Simulation summary

HfSi2O6 (C222), uniaxial strain ∥ [010]: -2% by PBE -> calculated Eg (direct) 5.181 eV